crystal & space group & system & theory & remark & surface energy [J/m²] & experiment \\
\hline
hcp Ru(0001) & - & 17.0-Å-thick slab & PBE & - & 2.60 & - \\
Hg3SSeTe & P3m1 & (11-20) surface, 4.5 Å film & SevenNet-l3i5 (machine-learned potential) & - & 0.05 & - \\
monoclinic MnFe5(1 0 0) & No. 12 & 3.4-Å-thick slab & MEAM (force field) & - & 2.29 & - \\
cubic MgO(1 1 0) & No. 225 & 4.5-Å-thick slab & PET-OMAD-S+D3(BJ) (machine-learned potential) & - & 2.96 & MgO (Fm-3m): mean surface energy = 1 J/m² (298 K) \\
orthorhombic CoB(0 0 1) & No. 62 & 5.8-Å-thick slab & PBE & doubtful: it includes the strain energy of another functional's geometry & 3.21 & - \\
zinc-blende AlAs & F-43m & (110) surface, 12.0 Å film & r²SCAN & - & 0.87 & - \\
CoAl2 & P-3m1 & (11-20) surface, 6.9 Å film & AM05 & doubtful: it includes the strain energy of another functional's geometry & 1.91 & - \\
CrB-type NiB(0 0 1) & - & 7.5-Å-thick slab & PBE & - & 2.52 & - \\
half-Heusler ScAuSn & F-43m & (110) surface, 6.9 Å film & SevenNet-l3i5 (machine-learned potential) & - & 0.78 & - \\
orthorhombic ordered Ta0.5Nb0.5P(0 1 0) & No. 44 & 8.4-Å-thick slab & PET-MAD-S 1.6 (machine-learned potential) & - & 2.82 & - \\
tetragonal AgCuAl(1 0 0) & No. 107 & 4.7-Å-thick slab & r²SCAN & - & 1.43 & - \\
FeSi-type PtAl(0 0 1) & - & 9.8-Å-thick slab & PBEsol & doubtful: it includes the strain energy of another functional's geometry & 1.66 & - \\